isolated neutral N–Ti atom pair, lowest-energy state found, with respect to the isolated atoms by scalar-relativistic MP2 (remark: not checked against measurements) => E_int at R = 0.35 Å 962.7 eV, E_int at R = 0.4 Å 697.6 eV, E_int at R = 0.45 Å 519.0 eV, E_int at R = 0.5 Å 387.4 eV, E_int at R = 0.6 Å 211.4 eV, E_int at R = 0.7 Å 114.8 eV
isolated neutral Kr–Cs atom pair, lowest-energy state found, with respect to the isolated atoms by scalar-relativistic CCSD(T) (remark: not checked against measurements) => E_int at R = 2.6 Å 1.893 eV, E_int at R = 2.8 Å 0.997 eV, E_int at R = 3 Å 0.521 eV, E_int at R = 3.25 Å 0.232 eV, E_int at R = 3.5 Å 0.108 eV, E_int at R = 3.75 Å 0.053 eV